compound	space group	system	theory	remark	result
FeCo9Pd2	P3m1	-	EAM (force field)	-	lowest optical phonon at the zone centre (negative if imaginary) 30.19 cm⁻¹
LaCN₂F	Cmcm, No. 63	-	hybrid DFT (HSE06)	-	calculated band gap 3.89 eV
FeNi₃Cu₄	I4/mmm, No. 139	at 15 GPa	GAM	-	density of states within about 0.2 eV of the Fermi level 0.871 states/eV per atom; spin polarisation near the Fermi level -45.55 %; largest spin moment on one atom 2.971 μB
MgPbSSe	R3m	-	MS2	-	calculated band gap 0.89 eV
LaY₂Co₄Ga₂	C2/m, No. 12	+2.25% uniaxial strain along [001]	DFT-PBEsol	-	volume 17.5 Å³ per atom
C10H10F6BrN2P	C2/m	-	r2SCAN+rVV10+SOC	-	calculated smallest direct gap 4.387 eV
RuCo₂NiRh₂Al₆	Pmm2, No. 25	-	DFT (r2SCAN)	-	energy of formation -0.81 eV per atom
In₂WBr₆	Fm-3m, No. 225	-	DFT (r2SCAN)	-	density 5.401 g/cm³; mean distance to the nearest neighbour 2.765 Å; lattice constant a 10.32 Å; mean distance from the In site to its 12 nearest neighbours 3.648 Å
Ir₃Fe₃Ni	Cmcm, No. 63	-	PBEsol+DMFT	-	largest lasting moment of a d shell in the paramagnet 2.187 μB; largest instantaneous moment of a d shell 2.553 μB
Co₃Sn₂Pd₂Ni	P-4m2, No. 115	-	MACE-MPA-0 (machine-learned potential)	doubtful: it relaxed to a cell whose proportions differ from the given one's by over 8%	energy of formation -0.04 eV per atom
LiTiCoSn	F-43m, No. 216	-	optPBE-vdW	-	bulk modulus 118 GPa
LaYTi₂O₆	P4/mmm, No. 123	-	DFT-PBEsol	-	energy of formation -3.22 eV per atom